| Crystal | System | Functional | Remark | Specific resistance added to the clean boundary's [fΩ m²] | Specific resistance [fΩ m²] | Mean electron reflection probability [%] | Landauer conductance per area [×10¹⁵ S/m²] |
|---|---|---|---|---|---|---|---|
| Sn solute at the bcc Mo Σ3 (110) twist boundary | Mo-site substitution, solute areal density 2.37 nm⁻² | LAK + Landauer transport | the same calculation in r2SCAN missed its lab check on pure metals' clean boundaries; may not be converged | 0.295 | 1.09 | 54.7 | 0.5035 |